Simulation summary

Crystal	Space group	Functional	Calculated smallest valence-to-conduction band separation at the same k-point [eV]
rhombohedral K3Na3MnBr8	R-3m	HSE06	4.79